mattagamite (CoTe₂), (001) surface plane, film thickness 5.9 Å by PBE -> work function φ 4.72 eV